DFT results

## cesium hexabromoselenate in Fm-3m
rev-vdW-DF2 results
formation energy: -1.02 eV atom⁻¹